Calculated properties

GaInN₂ (Pmc2₁, #26), (010) surface plane, 17.7 Å film / PBE / ionization potential: 5.10 eV
Bi₂Te₃ (R3̄m, #166), 2D form, 1 layer / vdW-DF-cx / ionization potential: 5.48 eV [observed: Bi2Te3 (R-3m): ionisation energy = 5.3 eV (photoemission threshold)]